amorphous oxide of In and Ga in the atomic ratio 1:1, O atom (bonded to 3 In and 1 Ga at 2.09 to 2.32 Å), defect-free, quenched sample 2 | LAK on r2SCAN geometries (remark: such values missed their lab check; a learned potential made the glass) | C_Q(¹⁷O): -1.79 MHz
a-InGaZnO₄, O atom (bonded to 2 In and 2 Zn; 2.59 Å from the defect) at an O vacancy holding two H (charge 0; as two H on metals; the missing O was bonded to 3 In and 1 Zn; nearest metals In at 1.8 Å, Zn at 2.0 Å, In at 2.2 Å, In at 2.6 Å and Ga at 3.5 Å) | LAK on r2SCAN geometries (remark: such values missed their lab check; a learned potential made the glass; includes a lasting rearrangement of the glass) | C_Q(¹⁷O): 1.48 MHz
a-In₂O₃, O atom (bonded to 4 In; 3.12 Å from the defect) at interstitial H (charge +1; as a hydroxyl; nearest metals In at 2.6 Å, In at 2.6 Å, In at 2.6 Å, In at 3.1 Å and In at 3.5 Å) | LAK on r2SCAN geometries (remark: such values missed their lab check; a learned potential made the glass) | C_Q(¹⁷O): 2.55 MHz
a-Ga₂O₃, O atom (bonded to 3 Ga; 2.46 Å from the defect) at an O vacancy holding one H (charge -1; as H on metal; the missing O was bonded to 4 Ga; nearest metals Ga at 1.9 Å, Ga at 2.1 Å, Ga at 2.2 Å, Ga at 2.3 Å and Ga at 3.2 Å) | LAK on r2SCAN geometries (remark: such values missed their lab check; a learned potential made the glass; metals trap two of the electrons, and in HSE06 such forms are almost never as stable as charge +1) | C_Q(¹⁷O): 5.86 MHz